DFT results

TiLi<sub>2</sub>K<sub>2</sub>S<sub>4</sub> (space group C222, #21) by HSE06 => computed E<sub>gap</sub> 3.4 eV
CdI2-type silicon disulfide, ε = +2.25% along [11-20], all other strain components zero by HSE06+D3(BJ) => computed E<sub>gap</sub> 2.0 eV
titanium dioxide (space group C2/m, #12), in the ZrO<sub>2</sub> lattice by DD-r²SCANH => computed E<sub>gap</sub> 3.7 eV [experimental value: unstrained TiO2 (phase not stated): band gap 3.0 eV (bulk)]
Hf<sub>3</sub>S<sub>3</sub>Se<sub>2</sub>Te (space group P3m1, #156), +2.25% isotropic strain within the (0001) plane by LDA => computed E<sub>gap</sub> 0.0 eV
GaIn<sub>2</sub>Y<sub>2</sub>N<sub>5</sub> (space group R-3m, #166), -0.75% isotropic strain within the (10-10) plane by vdW-DF3-opt2 => computed E<sub>gap</sub> 1.3 eV
Al<sub>2</sub>GaAs<sub>3</sub> (space group I-4m2, #119) by HSE06 => computed E<sub>gap</sub> 2.1 eV
Tl<sub>3</sub>AgAs<sub>2</sub>Se<sub>2</sub> (space group P-4m2, #115) by PBEsol => computed E<sub>gap</sub> 0.0 eV
ZrScGe<sub>4</sub> (space group F-43m, #216) by HSE06 => computed E<sub>gap</sub> 0.0 eV
Au3InSb2 (space group I4/mmm), +3.6% shear strain between [100] and [001] by r2SCAN => computed E<sub>gap</sub> 0.0 eV
Cu<sub>2</sub>BaAs<sub>2</sub> (space group P4/nmm, #129), shear strain of +3.6% between the [001] and [100] directions by r2SCAN => computed E<sub>gap</sub> 0.0 eV
BaO2 (space group Fm-3m) by HISS+SOC (remark: doubtful: the run may have ended in a false, metastable or unconverged electronic or spin state) => computed E<sub>gap</sub> 0.0 eV
SnAu<sub>2</sub>Sb (space group R-3m, #166), +1.5% isotropic strain within the (11-20) plane by HSE06 => computed E<sub>gap</sub> 0.0 eV
BaRuAs (space group P4/nmm), -1% biaxial strain in the (001) plane by HSE06 => computed E<sub>gap</sub> 0.0 eV
Ca<sub>2</sub>O<sub>2</sub>BrCl (space group C2/m, #12) by HSE06+D3(BJ) => computed E<sub>gap</sub> 5.2 eV
Al<sub>2</sub>Se<sub>5</sub> (space group I4/m, #87) by r2SCAN => computed E<sub>gap</sub> 1.9 eV
NiCo<sub>3</sub>V<sub>2</sub> (space group Cmmm, #65), at a pressure of 2.5 GPa by r²SCAN+rVV10 => computed E<sub>gap</sub> 0.0 eV
Zn<sub>2</sub>Ni<sub>3</sub>CoSc<sub>6</sub> (space group I4mm, #107), -0.8% isotropic strain within the (001) plane by PBEsol => computed E<sub>gap</sub> 0.0 eV
TiPt5P (space group P4/mmm) by HSE06 => computed E<sub>gap</sub> 0.0 eV
In3Al2P4Sb (space group Imm2), on the lattice of In3Al2As4Sb by HSE06 => computed E<sub>gap</sub> 0.8 eV
silver(III) oxide (space group Fdd2, #43) by revM06 => computed E<sub>gap</sub> 3.7 eV
GaRbCs<sub>2</sub>F<sub>6</sub> (space group C2/m, #12) by DD-r²SCANH => computed E<sub>gap</sub> 11.9 eV
Zn<sub>4</sub>Ni<sub>3</sub>Rh (space group P4/mmm, #123) by LDA => computed E<sub>gap</sub> 0.0 eV
Bi<sub>2</sub>Ca<sub>4</sub>O (space group I4/mmm, #139), shear strain of +3% between the [100] and [001] directions by HSE06 => computed E<sub>gap</sub> 1.4 eV
Zr<sub>2</sub>CN (space group P4mm, #99) by PBEsol => computed E<sub>gap</sub> 0.0 eV